Ga2Ag2TeS3 [C2, monoclinic]; HSE06, with r²SCAN's spin-orbit correction; theoretical energy gap of the photodiode's absorbing layer: 1.94 eV
Bi5CsS8 [C2/m, monoclinic]; HSE06, with r²SCAN's spin-orbit correction; theoretical energy gap of the photodiode's absorbing layer: 1.13 eV